TiSe₂ [P6₃mc, No. 186], under biaxial strain of -1.6% in the (0001) plane
functional: r2SCAN+D3(BJ)
perpendicular strain ε⊥ along the (0001) normal: 0.859 %